Simulation summary

HSE06 gives Hf2ZnN (R-3m) (+2.4% biaxial strain in the (0001) plane, other dimensions held) (remark: without LO-TO splitting) a highest Γ-point phonon frequency of 506 cm⁻¹.
MACE-MPA-0+D3(BJ) (machine-learned potential) gives LaBiO2Te (I4mm, tetragonal) (remark: without LO-TO splitting) a highest Γ-point phonon frequency of 391 cm⁻¹.
PBEsol gives Ga3BN2P2 (P3m1, trigonal) (remark: without LO-TO splitting) a highest Γ-point phonon frequency of 867 cm⁻¹.
PBEsol gives Y2AlSi2 (Immm) (+0.5% biaxial strain in the (001) plane) (remark: without LO-TO splitting) a highest Γ-point phonon frequency of 367 cm⁻¹.